First-principles data

[PBE+D3(BJ)] MoWCr₂S₈ (space group P3m1), in the V₂WMoS₈ lattice (remark: doubtful): average nearest-neighbor distance = 2.359 Å, ⟨d⟩ from the Cr site to its 6 NNs = 2.315 Å
[PBEsol] Sn₂Si₂CGe₃ (space group R3m), biaxially strained by -1% in the (0001) plane: DOS within ~0.2 eV of EF = 0.099 states/eV per atom, strain energy per atom = 2.404 meV per atom, average in-plane stress (tensile positive) = -1.735 GPa
[SevenNet-0 (machine-learned potential)] In₇PAs₆ (space group R3m): B0 = 42 GPa
[PBEsol] Sn₄Ag₃Au₂Co₃ (space group P2/m): total magnetic moment per atom = 0.2 μB/atom
[HSE06@PBE] In2Ga3P5 (space group C2): calculated lowest direct band-gap energy E_dir = 2.093 eV [experiment: Ga0.6In0.4P (alloy, F-43m): optical gap = 1.85 eV (approximate, 3.5-4 nm film made by ion implantation on GaP(111), optical absorption)]
[SevenNet-0 (machine-learned potential)] TiHfO₄ (space group P4̄2₁m): cell volume per atom = 12 Å^3/atom
[PBEsol] PdInRbO₃ (space group Imm2): density = 6.932 g/cm³, average nearest-neighbor distance = 2.092 Å, lattice parameter a = 3.363 Å, b = 4.091 Å, length of lattice vector c = 12.35 Å, ⟨d⟩ from the In site to its 3 NNs = 2.189 Å
[PBEsol] MgZn (space group P-6m2): lowest optical phonon frequency at Γ (imaginary shown as negative) = 161.6 cm⁻¹
[PBEsol] Cu₂Se (space group R3̄m): calculated lowest direct band-gap energy E_dir = 0.618 eV [experiment: Cu2Se (fluorite, Fm-3m): band gap = 1.2 eV (300 K, direct, uncertain)]
[r2SCAN] V₂CN (space group P4/mmm), (110) biaxial strain, ε∥ = -2.4%, ε⊥ = 0 (remark: without LO-TO splitting): highest phonon wavenumber at q = 0 (without LO–TO splitting) = 681 cm⁻¹
[r2SCAN] MoTe₄Br, 2D slab, uniaxial strain of +2% in the sheet plane, transverse to the shortest primitive vector: strain energy per atom = 0.494 meV per atom, uniaxial membrane stress (negative in compression) = 0.226 N/m
[PBEsol] TaMoCo6 (space group P-6m2): cell volume per atom = 11 Å^3/atom
[PBEsol] W₆Nb (space group Fmmm): lattice parameter a = 3.165 Å, b = 4.478 Å, length of lattice vector c = 31.45 Å, density = 17.82 g/cm³, average nearest-neighbor distance = 2.727 Å, shortest center-to-vertex distance in the W coordination polyhedron = 2.722 Å
[LDA] Nb₂CGe MAX phase (space group P6₃/mmc): calculated energy gap = 0.0 eV [experiment: band gap = 0 eV (a metal, no gap)]
[PBEsol] MgZnO2 (space group Pmc21), +1.6% uniaxial strain along [100]: lowest optical phonon frequency at Γ (imaginary shown as negative) = 99.85 cm⁻¹
[PBEsol] WTiO₅ (space group Amm2): cell volume per atom = 13 Å^3/atom
[PBEsol] γ-CuTi (space group P4/nmm), biaxially strained by +2.25% in the (001) plane: DOS within ~0.2 eV of EF = 0.605 states/eV per atom, Fermi velocity averaged over the Fermi surface = 3.748 10⁵ m/s, strain energy per atom = 6.743 meV per atom, average in-plane stress (tensile positive) = 4.117 GPa
[PET-OMat-S (machine-learned potential)] Zr3Ta3Ga4 (space group Amm2), -1.6% biaxial strain in the (001) plane: cell volume per atom = 18 Å^3/atom
[LDA] SnZn₂Te₃ (space group P3m1) (remark: doubtful: the gap is so narrow that the bands may be inverted): mh* (harmonic average over directions) = 0.319 m_e
[r2SCAN] BiYBa₂O₆ (space group Fm3̄m), in the Ba₂YNbO₆ lattice: Voigt–Reuss–Hill shear modulus = 86.60 GPa, Young's modulus (Voigt–Reuss–Hill average) = 220.8 GPa, C11 = 319.7 GPa, C12 = 85.13 GPa, C44 = 70.57 GPa
[GW (G0W0 from PBE)] Hf₂ZnMgO₆ (space group R3): calculated energy gap = 6.2 eV
[PBEsol] AlScYN₃ (space group Imm2): maximum first-shell bond length around scandium = 2.322 Å
[PBE] Co2NiIn (space group I4/mmm): total magnetic moment per atom = 0.8 μB/atom
[PBE+U] CrCuTl₄F₈ (space group P4/mmm): formation energy = -2.2 eV atom⁻¹
[r2SCAN] Ca3BN2Br3 (space group R32), +2% biaxial strain in the (0001) plane: calculated energy gap = 3.7 eV
[PBE] Ag2NiSn (space group Pmm2): DOS within ~0.2 eV of EF = 0.480 states/eV per atom
[HSE06@PBE] K₂ClBr (space group P4/mmm): calculated energy gap = 5.9 eV
[PBEsol] Pb2HfZrO6 (space group P4/mmm), at 4 GPa (remark: doubtful): electron effective mass m* = 0.26 m_e
[PBE] Ge₃P₄ (space group Fd3̄m) (remark: doubtful): formation energy = 0.2 eV atom⁻¹
[CHGNet 0.3.0 (machine-learned potential)] HfZr3S8 (space group P1), -0.8% uniaxial strain along [100]: cell volume per atom = 21 Å^3/atom
[PBE] MgBaF₂Cl₂ (space group Cm): electron effective mass m* = 1.05 m_e
[rev-vdW-DF2] InBNSb (space group P3m1): DOS within ~0.2 eV of EF = 0.311 states/eV per atom